Formula	Space group	System	Theory	Average surface energy of the two slab faces [J m⁻²]	Mean direction-averaged surface stress (tensile positive) [N/m]
CsK2	P63/mmc	(10-11) surface, ending in Cs over K and, on the other side, ending in Cs over 2 K	DFT-r2SCAN	0.11	0.0
praseodymium iron germanide (PrFeGe3)	I4mm	(101)-oriented surface, half a layer of Pr termination above Ge	DFT-r2SCAN	1.14	1.4
Ba3YMnS6	R-3c	(10-11) surface, ending in S over BaY and, on the other side, ending in Ba over S	r2SCAN+rVV10	0.82	0.5
titanium germanide (Ti5Ge)	Cmmm	(010)-oriented surface, TiGe termination above Ti and, on the other side, Ti termination above Ti and Ti	DFT-r2SCAN	1.57	1.2
inverse Heusler Fe2NiSi	-	(111)-oriented surface, half a layer of Ni termination above Fe and, on the other side, half a layer of Ni termination above Si	DFT-r2SCAN	2.51	2.5
yttrium iron antimonide (Y6FeSb2)	P-62m	(11-20)-oriented surface, 2 Y termination above FeSb2 and, on the other side, Y termination above 2 Y	r2SCAN+rVV10	1.08	1.0
tetragonal copper chromite	I4_1/amd	(001)-oriented surface, Cu termination above Cr2O4 and, on the other side, Cr2O4 termination above Cu	DFT-r2SCAN	1.26	1.6
vanadium oxide (V12O29)	C2/m	(601)-oriented surface, O termination above VO (out of VO3), O (out of VO), half a layer of O, VO, 4 O (out of 7 O), V, half a layer of O, V (out of VO) and V and, on the other side, O (out of VO) termination above half a layer of O, VO, 3 O (out of 7 O), V, half a layer of O, V (out of VO), V, O, VO, O, 2 O (out of VO3), 2 O, VO3 and VO	DFT-r2SCAN	0.34	0.9
Ca3PN	Pm-3m	(210) surface, ending in CaP over Ca2N and, on the other side, ending in Ca2N over CaP	DFT-r2SCAN	1.07	0.9
lanthanum ruthenium aluminum boride (LaRu2Al2B)	P4/mmm	(101)-oriented surface, RuB termination above Al and, on the other side, Al termination above LaRu	DFT-r2SCAN	2.06	0.6
ordered Zr0.5Ti0.5N	P4/mmm	(001)-oriented surface, TiN termination above ZrN and, on the other side, ZrN termination above TiN	DFT-r2SCAN	1.56	3.8
Sc-Rh-Al compound Sc6Rh7Al16	Fm-3m	(100)-oriented surface, 4 Al termination above Sc and, on the other side, 4 Al termination above Sc4Rh3	DFT-r2SCAN	1.82	1.1
Ba-Mg-In compound Ba2Mg3In5	P-4m2	(100)-oriented surface, BaMgIn3 termination above BaMg2In2 and, on the other side, BaMg2In2 termination above BaMgIn3	DFT-r2SCAN	0.76	0.4
Au-In compound Au4In	C2/m	(001)-oriented surface, In termination above Au and, on the other side, Au termination above Au and Au	DFT-r2SCAN	0.94	1.3
Y3Pt2Si2	Cmcm	(001) surface, ending in YPt over Y and, on the other side, ending in Y over Si	DFT-r2SCAN	1.39	1.9
Rh6Sn5B2	P-62m	(11-20) surface, ending in Sn over 2 Sn and, on the other side, ending in Sn2B2 over 4 Rh	DFT-r2SCAN	1.20	0.3